Relaxed structures from a DFT study of interstitial H near the interface of ZrO2/SiO2 on Si(001)

They can include metastable forms and reference structures, such as a clean host or a free molecule. Learned potentials proposed many of the starting structures, and made any amorphous part.

A periodic cell (H5O130Si122Zr33, net moment 1 μB), relaxed in r2SCAN:
290
Lattice="10.8885 0 0 0 10.8885 0 1.0815 -0.3679 38.1182" pbc="T T T"
O 2.866 2.737 0.159
O 8.327 8.12 0.221
Si 4.046 3.862 0.301
Si 9.469 9.278 0.293
Si 1.603 1.74 0.432
Si 2.01 7.05 0.401
Si 4.11 9.389 0.436
Si 7.209 6.978 0.518
Si 7.522 1.806 0.586
Si 9.193 3.585 0.624
Si 2.835 0.057 1.63
Si 0.251 8.153 1.567
Si 8.491 0.029 1.739
Si 5.685 2.787 1.67
Si 3.041 5.466 1.741
Si 8.318 5.391 1.817
Si 5.641 8.201 1.764
Si 0.113 2.77 1.872
Si 4.281 1.383 2.994
Si 9.793 6.8 3.02
Si 1.54 9.538 3.02
Si 1.571 4.163 3.092
Si 7.041 9.58 3.07
Si 9.794 1.302 3.216
Si 6.936 4.109 3.179
Si 4.352 6.809 3.151
Si 5.636 0.034 4.406
Si 2.938 2.743 4.398
Si 2.921 8.195 4.409
Si 8.412 8.172 4.392
Si 8.358 2.713 4.463
Si 0.224 5.495 4.463
Si 0.266 10.843 4.516
Si 5.655 5.472 4.556
Si 1.616 1.378 5.812
Si 6.989 1.369 5.806
Si 4.26 4.086 5.825
Si 9.742 4.097 5.8
Si 7.066 6.842 5.829
Si 1.577 6.851 5.807
Si 4.293 9.548 5.788
Si 9.743 9.504 5.819
Si 8.369 0.002 7.139
Si 2.959 0.023 7.186
Si 0.222 2.733 7.157
Si 5.645 2.735 7.164
Si 2.918 5.477 7.16
Si 8.401 5.455 7.189
Si 0.213 8.165 7.189
Si 5.669 8.196 7.163
Si 9.724 1.366 8.504
Si 1.569 4.12 8.519
Si 7.007 4.088 8.526
Si 4.302 6.814 8.52
Si 1.577 9.534 8.528
Si 7.035 9.552 8.531
Si 4.322 1.384 8.551
Si 9.752 6.813 8.565
Si 5.701 0.029 9.898
Si 11.063 -0.016 9.86
Si 8.354 2.712 9.882
Si 2.962 2.789 9.866
Si 11.105 5.447 9.914
Si 5.655 5.45 9.892
Si 2.957 8.184 9.887
Si 8.374 8.182 9.908
Si 1.568 1.386 11.106
Si 9.691 4.089 11.229
Si 4.361 9.539 11.229
Si 7.033 1.363 11.319
Si 4.324 4.108 11.305
Si 1.591 6.823 11.251
Si 6.996 6.82 11.256
Si 9.711 9.542 11.299
Si 2.974 0.091 12.433
Si 11.067 2.662 12.469
Si 2.97 5.516 12.64
Si 8.346 5.466 12.611
Si 11.114 8.177 12.612
Si 8.334 -0.034 12.731
Si 5.683 2.732 12.693
Si 5.686 8.184 12.666
Si 1.536 4.044 13.752
Si 1.675 9.612 13.776
Si 4.284 1.315 13.969
Si 9.788 1.331 13.964
Si 9.738 6.822 13.971
Si 7.019 4.124 14.066
Si 4.26 6.918 14.084
Si 7.005 9.486 14.192
Si 2.628 2.517 15.109
Si 10.945 5.19 15.112
Si 0.561 0.186 15.195
Si 8.734 2.975 15.23
Si 3.28 8.772 15.253
Si 5.095 10.401 15.28
Si 5.854 5.765 15.353
Si 8.242 7.852 15.499
O 1.571 1.389 15.652
O 9.851 4.091 15.719
O 7.062 6.768 15.806
H 0.847 5.82 16.193
O 3.063 3.326 16.45
O 8.181 2.204 16.562
O 11.192 10.24 16.588
H 5.368 -0.054 16.681
O 2.482 8.639 16.714
O 5.118 5.404 16.763
O 8.906 8.113 16.988
Si 1.28 9.357 17.56
Si 2.589 3.391 17.997
O 6.483 3.561 17.956
O 10.025 5.93 18.021
Si 7.873 2.735 18.06
O 1.07 3.999 18.105
Si 5.314 4.657 18.173
Si 9.779 7.52 18.232
O 11.222 8.252 18.263
O 9.236 3.493 18.546
O 2.655 1.91 18.618
O 3.826 4.214 18.68
Si 10.508 4.519 18.679
O 1.968 10.266 18.706
O 7.491 1.517 19.023
O 5.932 5.596 19.341
Si 2.047 0.755 19.553
O 8.999 7.761 19.662
O 11.434 1.254 19.933
O 6.639 10.115 20.034
H 5.014 1.848 20.138
O 10.747 4.776 20.25
Si 7.535 0.568 20.316
O 9.12 0.239 20.515
O 2.907 0.554 20.903
Si 6.389 5.22 20.853
Si 10.385 1.024 21.118
O 7.841 4.573 21.109
Si 9.205 8.022 21.257
Zr 5.973 8.834 21.37
O 5.314 4.174 21.504
O 6.371 6.685 21.565
O 10.402 8.966 21.594
O 7.09 1.234 21.713
O 3.272 5.758 21.745
O 10.03 2.418 21.931
Zr 9.737 4.48 21.865
O 4.126 8.241 21.964
O 9.337 6.62 22.12
O 7.867 8.619 22.077
O 2.883 3.142 22.204
Si 3.919 4.366 22.262
O 1.537 7.656 22.254
O 11.046 0.287 22.407
Si 3.016 7.175 22.466
O 5.327 10.337 22.643
Zr 3.184 1.024 22.813
O 11.316 4.817 23.206
Zr 0.682 9.223 23.193
Zr 7.595 6.654 23.395
O 2.573 9.958 23.371
Zr 6.597 0.871 23.617
O 4.91 1.979 23.683
O 1.631 1.806 23.816
O 3.876 4.588 23.919
O 6.481 5.029 23.925
Zr 10.444 1.541 24.044
O 8.873 4.883 24
O 8.427 2.01 24.087
O 3.346 7.197 24.134
O 5.891 7.637 24.119
Zr 1.87 3.827 24.227
Zr 4.432 9.212 24.227
Zr 10.438 6.025 24.825
O 11.469 7.838 24.78
O 10.647 10.61 24.84
O 8.737 7.469 24.866
O 6.259 10.152 24.961
Zr 7.537 3.634 25.139
Zr 5.04 5.947 25.089
O 3.74 0.314 25.178
O 11.002 3.094 25.335
O 6.605 1.684 25.647
O 1.393 5.471 25.563
Zr 4.554 2.216 25.836
O 2.725 3.03 25.993
O 5.608 4.024 26.052
Zr 2.145 7.311 26.136
O 3.735 8.752 26.142
O 6.712 6.282 26.442
O 3.769 6.022 26.641
O 8.605 9.776 26.623
O 9.79 6.004 26.707
Zr 6.807 -0.221 26.862
Zr 8.308 7.6 26.883
Zr 10.526 10.416 26.916
O 1.488 0.791 27
O 8.016 3.755 27.047
O 1.302 9.132 27.008
Zr 3.049 10.466 27.031
O 9.94 1.47 27.147
Zr 0.95 2.743 27.245
O 4.735 0.882 27.473
O 6.488 8.836 27.696
Zr 6.513 4.914 28.024
O 9.994 7.97 28.129
O 1.878 6.853 28.194
O 7.291 1.129 28.325
O 10.412 3.938 28.333
O 2.268 3.756 28.454
Zr 8.915 2.489 28.556
O 4.919 3.659 28.589
Zr 3.369 5.468 28.645
O 8.039 6.197 28.684
Zr 9.978 5.887 28.89
O 5.221 6.391 29
O 2.832 9.661 29.01
O 10.629 10.35 29.033
Zr 0.858 8.532 29.136
Zr 5.62 1.867 29.366
O 0.877 1.888 29.53
O 7.313 3.466 29.566
Zr 5.789 8.334 29.552
O 5.423 10.505 29.84
O 3.723 1.505 30.036
O 11.054 6.985 30.284
Zr 2.341 2.965 30.372
O 9.247 1.862 30.468
O 2.868 5.117 30.535
O 7.406 8.219 30.56
Zr 3.599 10.357 30.694
Zr 10.894 0.494 30.774
O 9.564 4.66 30.923
O 4.444 8.484 31.092
O 0.986 9.392 31.055
O 5.855 2.5 31.428
Zr 7.931 3.254 31.587
O 1.957 0.9 31.796
O 1.059 3.691 31.873
Si 7.713 8.423 32.134
O 3.529 3.398 32.242
Si 10.586 4.521 32.157
O 7.078 4.958 32.259
Zr 11.178 7.915 32.342
O 9.179 7.88 32.411
O 9.878 0.07 32.479
O 2.427 7.23 32.456
O 7.446 9.968 32.51
Si 4.844 2.607 32.704
Zr 2.532 5.194 32.662
O 7.823 1.718 32.838
O 11.233 5.846 32.804
O 3.192 9.858 32.901
O 6.519 7.601 32.961
Si 8.405 0.248 33.126
O 4.266 1.132 33.089
Si 2.749 0.502 33.182
O 4.743 5.95 33.177
Zr 4.084 7.984 33.185
O 9.769 3.622 33.275
Si 6.39 5.951 33.297
O 5.452 3.322 34.041
O 11.206 8.741 34.152
O 1.925 0.802 34.504
O 2.418 5.216 34.628
O 8.262 0.07 34.749
O 7.205 5.838 34.706
Si 9.99 3.455 34.93
O 3.408 7.623 35.037
O 11.514 2.9 35.276
O 9.258 7.481 35.447
O 8.797 2.52 35.455
O 3.492 2.555 35.525
O 9.649 4.926 35.499
Si 1.961 1.971 35.638
Si 5.121 2.807 35.569
Si 10.751 8.155 35.578
O 6.206 1.58 35.722
Si 8.494 6.069 35.679
Si 2.429 6.462 35.659
Si 7.819 1.253 35.759
O 11.815 6.995 35.952
O 5.447 3.814 36.815
O 10.804 9.241 36.816
O 1.873 1.275 37.101
O 2.862 5.885 37.116
O 7.865 6.006 37.176
O 8.166 0.79 37.258
H 5.84 9.59 37.342
H 10.763 3.641 37.415
O 4.11 7.883 38.078

A periodic cell (H5O130Si122Zr33, net moment 1 μB), relaxed in r2SCAN:
290
Lattice="10.8885 0 0 0 10.8885 0 1.0815 -0.3679 38.1182" pbc="T T T"
O 2.86 2.748 0.158
O 8.322 8.129 0.22
Si 4.038 3.875 0.294
Si 9.46 9.29 0.29
Si 1.597 1.751 0.428
Si 2.003 7.063 0.403
Si 4.105 9.4 0.435
Si 7.201 6.989 0.512
Si 7.514 1.815 0.585
Si 9.187 3.594 0.621
Si 2.829 0.068 1.626
Si 0.243 8.166 1.564
Si 8.483 0.039 1.738
Si 5.677 2.799 1.666
Si 3.034 5.476 1.738
Si 8.31 5.4 1.81
Si 5.636 8.211 1.763
Si 0.107 2.778 1.869
Si 4.275 1.393 2.989
Si 9.786 6.808 3.014
Si 1.534 9.547 3.016
Si 1.566 4.171 3.087
Si 4.346 6.817 3.147
Si 7.036 9.588 3.067
Si 9.789 1.31 3.212
Si 6.931 4.118 3.174
Si 5.63 0.042 4.401
Si 2.933 2.75 4.393
Si 2.915 8.203 4.404
Si 8.406 8.179 4.387
Si 0.26 -0.038 4.512
Si 8.352 2.72 4.457
Si 0.217 5.503 4.456
Si 5.65 5.48 4.552
Si 1.611 1.384 5.807
Si 6.985 1.376 5.799
Si 4.255 4.092 5.819
Si 9.737 4.104 5.793
Si 7.062 6.848 5.823
Si 1.571 6.857 5.8
Si 9.738 9.509 5.814
Si 4.288 9.555 5.782
Si 8.364 0.008 7.132
Si 0.217 2.739 7.15
Si 2.954 0.029 7.179
Si 5.64 2.74 7.157
Si 2.912 5.482 7.152
Si 8.396 5.46 7.182
Si 0.208 8.17 7.183
Si 5.664 8.202 7.156
Si 4.318 1.389 8.544
Si 9.72 1.369 8.494
Si 1.565 4.124 8.511
Si 7.003 4.092 8.518
Si 4.296 6.818 8.511
Si 1.573 9.538 8.52
Si 7.03 9.557 8.524
Si 9.748 6.816 8.558
Si 5.694 0.031 9.892
Si 11.06 -0.011 9.851
Si 8.351 2.714 9.872
Si 2.958 2.793 9.858
Si 11.102 5.45 9.907
Si 5.65 5.454 9.881
Si 2.952 8.187 9.878
Si 8.37 8.186 9.898
Si 1.568 1.387 11.097
Si 9.69 4.087 11.218
Si 1.589 6.826 11.242
Si 6.99 6.825 11.242
Si 4.353 9.541 11.223
Si 7.029 1.366 11.308
Si 4.319 4.113 11.296
Si 9.709 9.544 11.288
Si 2.965 0.089 12.432
Si 11.071 2.662 12.461
Si 2.968 5.521 12.634
Si 8.34 5.466 12.59
Si 11.112 8.179 12.601
Si 8.332 -0.033 12.716
Si 5.677 2.734 12.68
Si 5.679 8.185 12.657
Si 1.538 4.046 13.748
Si 1.668 9.607 13.78
Si 9.793 1.324 13.948
Si 9.732 6.816 13.948
Si 4.282 1.316 13.959
Si 7.014 4.129 14.046
Si 4.255 6.923 14.082
Si 7.002 9.488 14.175
Si 2.626 2.513 15.102
Si 10.939 5.191 15.098
Si 0.555 0.179 15.201
Si 8.733 2.976 15.192
Si 5.852 5.765 15.344
Si 3.283 8.781 15.258
Si 5.099 10.406 15.269
Si 8.238 7.849 15.469
O 1.564 1.389 15.633
O 9.844 4.089 15.7
O 7.058 6.77 15.803
H 0.833 5.824 16.183
O 8.17 2.189 16.511
O 3.054 3.292 16.462
O 11.208 10.258 16.612
H 5.378 -0.048 16.669
O 2.502 8.667 16.729
O 5.117 5.393 16.755
O 8.926 8.119 16.943
Si 1.294 9.371 17.584
O 6.436 3.495 17.92
Si 7.85 2.703 18.006
Si 2.554 3.358 18.002
O 10.013 5.926 18.005
O 1.036 3.977 18.086
Si 5.283 4.605 18.144
Si 9.784 7.522 18.194
O 11.231 8.241 18.247
O 9.185 3.5 18.506
O 2.609 1.896 18.658
O 3.796 4.195 18.669
Si 10.475 4.504 18.654
O 1.968 10.252 18.759
O 7.5 1.472 18.963
O 5.921 5.504 19.342
Si 2.048 0.738 19.63
O 8.974 7.779 19.603
O 11.42 1.199 20.011
O 6.626 10.112 20.047
O 10.704 4.741 20.229
Si 7.51 0.573 20.293
O 9.079 0.229 20.559
Si 6.278 5.119 20.866
O 2.918 0.572 20.969
O 7.692 4.223 21.116
Si 10.348 1.003 21.179
Si 9.174 7.959 21.207
H 7.448 3.278 21.28
Zr 5.969 8.772 21.337
O 5.219 4.071 21.501
O 7.041 1.382 21.614
O 6.419 6.553 21.564
O 10.383 8.853 21.618
O 3.275 5.703 21.804
O 10.022 2.429 21.95
Zr 9.94 4.479 21.98
O 9.217 6.49 21.967
O 4.133 8.175 21.954
O 7.853 8.544 22.053
O 2.791 3.114 22.278
Si 3.862 4.297 22.333
O 1.534 7.607 22.264
O 10.911 0.225 22.484
Si 3.01 7.133 22.492
O 5.434 10.241 22.603
Zr 3.148 1.041 22.932
O 11.416 4.85 23.23
Zr 0.665 9.168 23.218
Zr 7.623 6.636 23.43
O 2.554 9.896 23.361
O 5.003 1.956 23.545
Zr 6.627 0.84 23.573
O 1.505 1.748 23.872
O 6.51 4.997 23.925
O 8.411 1.979 24.048
O 3.915 4.5 23.989
O 8.919 4.861 23.986
O 3.361 7.16 24.15
O 5.906 7.605 24.101
Zr 10.403 1.462 24.176
Zr 4.432 9.19 24.197
Zr 1.892 3.712 24.363
O 11.481 7.765 24.793
Zr 10.466 5.952 24.938
O 8.779 7.439 24.875
O 10.628 10.508 24.892
O 6.208 10.144 24.955
O 3.706 0.34 25.066
Zr 7.526 3.594 25.147
Zr 5.057 5.93 25.107
O 10.937 3.128 25.39
O 6.579 1.678 25.586
Zr 4.492 2.266 25.653
O 1.419 5.446 25.659
O 5.62 4.036 26.086
O 3.731 8.791 26.116
O 2.66 3.006 26.151
Zr 2.168 7.315 26.157
O 6.718 6.295 26.434
O 8.534 9.782 26.614
O 3.807 6.046 26.666
O 9.771 5.991 26.779
Zr 6.707 -0.211 26.852
Zr 8.282 7.629 26.899
O 1.412 0.774 26.987
O 8.008 3.757 27.041
O 1.29 9.12 27.005
Zr 10.467 10.351 26.962
Zr 3.02 10.518 26.986
O 9.874 1.434 27.119
Zr 0.911 2.732 27.329
O 4.704 0.877 27.409
O 6.457 8.828 27.693
Zr 6.49 4.923 28.024
O 9.984 8.03 28.099
O 1.913 6.891 28.222
O 7.236 1.133 28.31
O 10.348 3.925 28.378
Zr 8.864 2.46 28.538
O 2.184 3.826 28.524
O 4.872 3.713 28.624
Zr 3.375 5.482 28.677
O 8.009 6.232 28.697
Zr 9.934 5.88 28.924
O 5.229 6.408 29.015
O 2.804 9.707 28.977
Zr 0.866 8.539 29.134
O 10.61 10.36 29.064
Zr 5.563 1.885 29.323
O 0.874 1.889 29.519
O 7.284 3.474 29.546
Zr 5.777 8.351 29.555
O 5.388 10.518 29.82
O 3.688 1.519 30.02
O 11.027 7.004 30.278
Zr 2.325 2.988 30.394
O 9.23 1.875 30.461
O 2.895 5.145 30.575
O 7.401 8.257 30.557
Zr 3.564 10.366 30.675
Zr 10.881 0.51 30.783
O 9.531 4.686 30.939
O 4.409 8.496 31.08
O 1.005 9.403 31.055
O 5.826 2.51 31.409
Zr 7.898 3.259 31.568
O 1.941 0.919 31.8
O 1.031 3.716 31.869
Si 7.7 8.44 32.133
Si 10.558 4.543 32.168
O 3.501 3.398 32.264
O 7.053 4.961 32.253
Zr 11.168 7.935 32.341
O 9.166 7.898 32.412
O 9.857 0.078 32.478
O 2.406 7.244 32.467
O 7.423 9.98 32.524
Si 4.831 2.614 32.698
Zr 2.515 5.209 32.674
O 7.803 1.731 32.831
O 11.211 5.866 32.812
O 6.503 7.609 32.945
O 3.175 9.869 32.9
Si 8.385 0.262 33.126
O 4.26 1.137 33.088
Si 2.741 0.514 33.181
O 4.727 5.963 33.184
Zr 4.069 7.999 33.18
O 9.754 3.634 33.284
Si 6.374 5.961 33.291
O 5.444 3.328 34.034
O 11.194 8.761 34.151
O 1.916 0.816 34.503
O 2.403 5.231 34.64
O 7.199 5.853 34.696
O 8.253 0.09 34.75
Si 9.978 3.47 34.936
O 3.4 7.641 35.038
O 11.503 2.912 35.279
O 9.248 7.497 35.446
O 8.784 2.537 35.465
O 3.482 2.57 35.524
O 9.64 4.941 35.506
Si 1.952 1.984 35.636
Si 5.11 2.82 35.564
Si 10.74 8.173 35.577
O 6.194 1.593 35.726
Si 8.483 6.085 35.674
Si 2.42 6.482 35.662
Si 7.807 1.268 35.762
O 11.807 7.018 35.957
O 5.436 3.829 36.809
O 10.79 9.26 36.814
O 1.866 1.286 37.099
O 2.852 5.901 37.119
O 7.85 6.023 37.171
O 8.155 0.798 37.259
H 5.837 9.599 37.341
H 10.759 3.648 37.413
O 4.105 7.895 38.08

A periodic cell (H5O130Si122Zr33, charge -1), relaxed in r2SCAN:
290
Lattice="10.8885 0 0 0 10.8885 0 1.0815 -0.3679 38.1182" pbc="T T T"
O 2.865 2.751 0.183
O 8.319 8.134 0.24
Si 4.047 3.874 0.297
Si 9.469 9.284 0.29
Si 1.603 1.75 0.438
Si 2.009 7.055 0.393
Si 4.107 9.401 0.437
Si 7.204 6.986 0.514
Si 7.522 1.812 0.581
Si 9.192 3.594 0.625
Si 2.833 0.068 1.633
Si 0.249 8.159 1.563
Si 8.491 0.038 1.738
Si 5.684 2.796 1.667
Si 3.039 5.477 1.739
Si 8.313 5.399 1.816
Si 5.637 8.21 1.763
Si 0.109 2.779 1.876
Si 4.278 1.396 2.992
Si 9.788 6.81 3.017
Si 1.534 9.546 3.017
Si 1.567 4.175 3.089
Si 4.345 6.821 3.15
Si 7.037 9.591 3.066
Si 9.788 1.313 3.217
Si 6.931 4.119 3.176
Si 5.631 0.044 4.403
Si 2.932 2.754 4.394
Si 2.914 8.206 4.407
Si 8.405 8.183 4.388
Si 0.26 -0.037 4.513
Si 8.351 2.724 4.461
Si 0.217 5.506 4.46
Si 5.648 5.482 4.553
Si 1.608 1.388 5.808
Si 6.981 1.381 5.802
Si 4.251 4.098 5.822
Si 9.734 4.109 5.796
Si 1.567 6.864 5.803
Si 7.058 6.853 5.824
Si 9.735 9.515 5.815
Si 4.285 9.561 5.784
Si 8.36 0.015 7.133
Si 2.949 0.034 7.182
Si 0.212 2.744 7.151
Si 5.634 2.746 7.16
Si 2.909 5.489 7.154
Si 8.391 5.466 7.185
Si 0.203 8.176 7.186
Si 5.659 8.207 7.158
Si 4.31 1.395 8.547
Si 9.713 1.379 8.498
Si 1.558 4.133 8.51
Si 6.993 4.101 8.521
Si 4.289 6.827 8.516
Si 1.566 9.546 8.524
Si 7.024 9.565 8.523
Si 9.74 6.826 8.56
Si 5.687 0.036 9.892
Si 11.05 -0.003 9.855
Si 8.339 2.723 9.875
Si 2.948 2.803 9.857
Si 5.642 5.464 9.887
Si 11.094 5.459 9.905
Si 2.945 8.197 9.884
Si 8.36 8.197 9.899
Si 1.556 1.401 11.097
Si 9.676 4.105 11.214
Si 1.577 6.836 11.245
Si 6.979 6.841 11.247
Si 4.348 9.55 11.231
Si 7.016 1.372 11.31
Si 4.305 4.124 11.297
Si 9.696 9.555 11.292
Si 2.961 0.107 12.428
Si 11.049 2.676 12.453
Si 2.955 5.531 12.638
Si 8.335 5.49 12.591
Si 11.098 8.19 12.604
Si 8.315 -0.026 12.724
Si 5.662 2.743 12.677
Si 5.667 8.191 12.674
Si 1.511 4.06 13.738
Si 1.659 9.625 13.764
Si 9.769 1.347 13.944
Si 4.266 1.334 13.967
Si 7 4.148 14.025
Si 9.719 6.839 13.965
Si 4.238 6.925 14.099
Si 6.989 9.497 14.195
Si 2.598 2.535 15.098
Si 10.924 5.206 15.105
Si 0.533 0.194 15.178
Si 8.703 3.001 15.188
Si 3.26 8.796 15.255
Si 5.08 10.421 15.276
Si 5.836 5.752 15.355
Si 8.221 7.855 15.508
O 1.548 1.395 15.626
O 9.821 4.107 15.683
O 7.036 6.772 15.785
H 0.817 5.833 16.193
O 3.009 3.368 16.425
O 8.102 2.236 16.488
O 11.148 10.238 16.555
H 5.354 -0.035 16.675
O 2.463 8.685 16.709
O 5.141 5.336 16.76
O 8.878 8.093 16.993
Si 1.233 9.371 17.553
Si 7.842 2.681 18.028
Si 2.536 3.406 17.98
O 6.422 3.466 18.025
O 9.986 5.91 18.046
O 1.026 4.023 18.09
Si 5.293 4.611 18.196
Si 9.756 7.501 18.245
O 11.202 8.226 18.217
O 2.564 1.906 18.539
O 9.197 3.462 18.484
O 3.786 4.199 18.668
Si 10.456 4.489 18.7
O 1.862 10.292 18.709
O 7.562 1.368 18.883
O 5.909 5.57 19.337
Si 1.991 0.79 19.547
O 9.004 7.765 19.671
O 11.4 1.309 19.995
O 6.668 10.043 19.977
Si 7.528 0.517 20.251
O 10.679 4.672 20.275
O 9.106 0.224 20.573
O 2.949 0.602 20.816
Si 6.373 5.203 20.858
O 7.825 4.541 21.056
Si 10.362 1.01 21.19
Si 9.208 8.004 21.276
Zr 5.957 8.828 21.364
O 6.964 1.285 21.532
O 5.3 4.153 21.503
O 6.379 6.669 21.558
O 10.407 8.941 21.621
O 3.274 5.749 21.701
O 4.098 8.212 21.738
Zr 9.661 4.425 21.915
O 9.964 2.362 22.063
O 9.325 6.587 22.116
O 7.873 8.592 22.084
O 2.85 3.16 22.171
O 1.541 7.621 22.227
Si 3.901 4.368 22.254
O 11.124 0.248 22.404
Si 3.041 7.185 22.391
O 5.376 10.302 22.633
Zr 3.176 1.031 22.751
O 11.276 4.798 23.213
Zr 0.743 9.19 23.189
O 2.645 9.939 23.28
H 7.353 2.82 23.435
Zr 7.585 6.732 23.399
Zr 6.716 0.934 23.501
O 4.805 1.924 23.696
O 1.677 1.781 23.81
O 3.838 4.61 23.907
O 6.399 5.155 23.891
O 8.817 4.882 24.015
O 8.611 0.777 24.107
Zr 10.485 1.366 24.122
O 3.383 7.236 24.062
O 5.898 7.73 24.11
Zr 1.849 3.79 24.204
Zr 4.43 9.291 24.271
Zr 10.439 6.001 24.811
O 11.496 7.795 24.776
O 8.769 7.471 24.868
O 11.017 10.501 24.926
O 6.128 10.262 25.023
Zr 7.358 3.77 25.118
Zr 4.986 6.027 25.065
O 3.638 0.269 25.239
O 10.987 3.031 25.324
O 6.671 1.81 25.573
O 1.379 5.436 25.566
Zr 4.549 2.176 25.754
O 2.724 3.012 25.981
O 5.521 4.085 26.042
Zr 2.123 7.292 26.157
O 3.735 8.709 26.162
O 6.723 6.296 26.428
O 8.713 9.727 26.547
O 3.74 6.033 26.643
Zr 6.984 -0.148 26.741
O 9.801 6.005 26.71
Zr 8.343 7.603 26.879
Zr 10.603 10.377 26.941
O 1.543 0.783 27.148
O 9.95 1.427 27.132
O 7.97 3.758 27.071
O 1.357 9.099 27.079
Zr 3.112 10.453 27.076
Zr 0.975 2.73 27.227
O 4.778 0.927 27.449
O 6.575 8.94 27.685
Zr 6.532 4.944 28.038
O 10.028 7.968 28.144
O 1.827 6.787 28.206
O 7.301 1.138 28.314
O 10.427 3.93 28.313
Zr 8.91 2.504 28.509
O 2.281 3.745 28.459
O 4.929 3.722 28.638
Zr 3.391 5.46 28.642
O 8.07 6.201 28.694
Zr 10.016 5.887 28.872
O 5.216 6.466 28.978
O 2.901 9.579 29.063
O 10.665 10.328 29.065
Zr 0.898 8.512 29.169
Zr 5.623 1.867 29.326
Zr 5.81 8.404 29.505
O 0.865 1.908 29.58
O 7.319 3.465 29.573
O 5.437 10.542 29.859
O 3.719 1.5 30.018
O 11.061 6.979 30.316
O 9.233 1.849 30.45
Zr 2.352 2.966 30.37
O 2.869 5.129 30.539
O 7.407 8.237 30.547
Zr 3.62 10.365 30.721
Zr 10.891 0.501 30.777
O 9.587 4.642 30.934
O 4.515 8.52 31.134
O 1.01 9.388 31.086
O 5.867 2.479 31.425
Zr 7.944 3.236 31.559
O 1.973 0.895 31.814
O 1.085 3.695 31.898
Si 7.716 8.43 32.118
O 3.552 3.403 32.239
Si 10.604 4.517 32.169
O 7.099 4.945 32.261
Zr 11.184 7.91 32.337
O 9.184 7.896 32.409
O 9.884 0.077 32.497
O 2.447 7.233 32.454
O 7.447 9.972 32.516
Si 4.862 2.604 32.695
Zr 2.55 5.197 32.652
O 11.242 5.846 32.823
O 7.832 1.725 32.859
O 3.207 9.857 32.936
O 6.542 7.595 32.96
Si 8.409 0.251 33.128
O 4.274 1.138 33.111
Si 2.759 0.5 33.197
O 4.763 5.946 33.18
Zr 4.112 7.984 33.166
O 9.795 3.617 33.295
Si 6.41 5.946 33.286
O 5.461 3.321 34.043
O 11.218 8.742 34.16
O 1.933 0.805 34.521
O 2.431 5.217 34.631
O 7.219 5.834 34.707
O 8.263 0.067 34.757
Si 10.003 3.456 34.938
O 3.433 7.627 35.045
O 11.525 2.905 35.306
O 8.815 2.517 35.479
O 3.502 2.558 35.549
O 9.657 4.921 35.524
O 9.274 7.477 35.464
Si 1.97 1.975 35.645
Si 5.129 2.812 35.564
Si 2.451 6.469 35.648
Si 10.769 8.152 35.577
O 6.214 1.588 35.739
Si 8.503 6.068 35.677
Si 7.826 1.255 35.757
O 11.837 7.003 35.971
O 5.45 3.819 36.818
O 10.808 9.242 36.821
O 1.878 1.278 37.114
O 2.877 5.886 37.116
O 7.864 6.013 37.177
O 8.166 0.786 37.263
H 5.838 9.604 37.345
H 10.774 3.657 37.425
O 4.104 7.898 38.09
